Calculated properties

## ordered In0.25Ga0.75As (space group No. 6)
r²SCAN results
mean separation ⟨d⟩ between arsenic and its 4 closest neighbors: 2.504 Å

## Ta2ZnAl (space group No. 38), +3% biaxial strain in (001), no Poisson relaxation
r²SCAN results
DOS near EF (about ±0.2 eV): 0.447 states/eV per atom
avg. Fermi velocity vF: 4.160 10⁵ m/s
total energy per atom referenced to zero strain: 36.34 meV/atom
⟨σ∥⟩ (tension positive): 11.18 GPa

## Cs2YbCl4 (space group No. 139)
SevenNet-0 (machine-learned potential) results
remark: without LO-TO splitting
highest-frequency Γ mode without LO–TO splitting: 219 cm^-1

## ordered NbHfGe0.5Si0.5 (space group No. 99)
r²SCAN+SOC results
DOS near EF (about ±0.2 eV): 0.637 states/eV per atom

## GeClBr (space group No. 62)
r²SCAN+rVV10 results
remark: without LO-TO splitting
highest-frequency Γ mode without LO–TO splitting: 302 cm^-1

## zinc-blende aluminum monophosphide (space group No. 216), (111)-plane biaxial strain: -1.5%
WC results
total energy per atom referenced to zero strain: 5.511 meV/atom
⟨σ∥⟩ (tension positive): -2.900 GPa

## ordered GaAs0.8P0.2 (space group No. 44)
r²SCAN results
V/N: 22.2 A^3/atom

## NbPtGa (space group F-43m)
PBEsol results
G_VRH: 72.05 GPa
E_VRH: 191.2 GPa
elastic stiffness constant C11: 250.9 GPa
elastic stiffness constant C12: 150.8 GPa
elastic stiffness constant C44: 91.97 GPa

## AuScTe2 (space group No. 122)
PET-MAD-S 1.6+D3(BJ) (machine-learned potential) results
V/N: 32.5 A^3/atom

## Cu2IrMg (space group No. 123)
r²SCAN results
V/N: 13.3 A^3/atom

## ordered Hg0.25Zn0.75Se0.25Te0.75 (space group No. 160), under 1 GPa pressure
PET-MAD-S 1.6 (machine-learned potential) results
frequency of the lowest Γ-point optical mode (negative values denote imaginary frequencies): 22.06 cm^-1

## CdLaLuSiO6 (space group No. 146)
r²SCAN results
ΔEf: -2.97 eV per atom

## Sb2SSeTe (space group No. 11), (010)-plane biaxial strain: +2%
r²SCAN+D3(BJ) results
length of lattice vector a: 7.245 Å
lattice parameter b: 4.050 Å
length of lattice vector c: 10.54 Å
ρ: 5.353 g/cm^3
mean nearest-neighbour distance: 2.688 Å
shortest bond length from Sb to its first coordination sphere: 2.509 Å

## P2S3 (space group P21/c)
rVV10 results
ΔEf: -0.26 eV per atom
measured: P2S3 (phase not stated): formation enthalpy = -19.2 kcal/mol (relative to white phosphorus)

## GaAl2N2As (space group No. 119)
LDA results
ΔEf: -0.70 eV per atom

## CsMgSbCl6 (space group No. 149)
PBEsol results
static relative permittivity: 8.6